First-principles data

Ag (R-3m); SCC-DFTB (tight binding); electronic density of states near the Fermi level (within about 0.2 eV) 0.344 states/eV per atom; average electron speed at the Fermi level 11.24 10⁵ m/s